amorphous oxide with a metal composition of In:Ga:Zn = 2:1:1, Zn atom (neighbours O at 1.94, 1.95, 2.05 and 2.27 Å; H at 1.67 Å; nearest metal In at 2.99 Å; 1.67 Å from the defect) at an O vacancy holding two H (charge +1; as two H on metals; the missing O was bonded to 1 In, 1 Ga and 2 Zn; nearest metals In at 1.8 Å, Zn at 2.2 Å, Zn at 2.2 Å, Ga at 2.3 Å and Zn at 3.5 Å) by DFT-r2SCAN (remark: a learned potential made the glass; the structure isn't a minimum in HSE06; this form is never the stable one in HSE06) => net s spin on the atom (in its PAW sphere) -0.012 electrons, net p spin on the atom (in its PAW sphere) 0.010 electrons, net d spin on the atom (in its PAW sphere) 0.074 electrons